{"compound": "monoclinic gallium oxide", "system": "Sn_i diffusion, path: the lowest for long-range travel along one line, charge +2", "method": "GGA-PBEsol", "remark": "a rival form or path lies close; not checked against measurements", "lowest principal value of the saddle's elastic dipole less the ground state's orientation average (positive if it expands the crystal) [eV]": -9.4, "middle principal value of the saddle's elastic dipole less the ground state's orientation average (positive if it expands the crystal) [eV]": 1.7, "highest principal value of the saddle's elastic dipole less the ground state's orientation average (positive if it expands the crystal) [eV]": 9.1}
{"compound": "A-type lanthanum oxide", "system": "Hf_i diffusion, path: the lowest for long-range travel within one plane, charge +4", "method": "r²SCAN", "remark": "not checked against measurements", "lowest principal value of the saddle's elastic dipole less the ground state's orientation average (positive if it expands the crystal) [eV]": -0.8, "middle principal value of the saddle's elastic dipole less the ground state's orientation average (positive if it expands the crystal) [eV]": 6.6, "highest principal value of the saddle's elastic dipole less the ground state's orientation average (positive if it expands the crystal) [eV]": 8.1}
{"compound": "c-indium oxide", "system": "Si_i diffusion, path: the lowest for long-range travel, charge +4", "method": "r²SCAN", "remark": "not checked against measurements", "lowest principal value of the saddle's elastic dipole less the ground state's orientation average (positive if it expands the crystal) [eV]": -18.0, "middle principal value of the saddle's elastic dipole less the ground state's orientation average (positive if it expands the crystal) [eV]": -2.2, "highest principal value of the saddle's elastic dipole less the ground state's orientation average (positive if it expands the crystal) [eV]": -1.0}
{"compound": "diamond (carbon)", "system": "Ni_i diffusion, path: the lowest for long-range travel, charge 0", "method": "HSE", "remark": "the same calculation in r2SCAN missed its lab check", "lowest principal value of the saddle's elastic dipole less the ground state's orientation average (positive if it expands the crystal) [eV]": -19.5, "middle principal value of the saddle's elastic dipole less the ground state's orientation average (positive if it expands the crystal) [eV]": -11.1, "highest principal value of the saddle's elastic dipole less the ground state's orientation average (positive if it expands the crystal) [eV]": 16.3}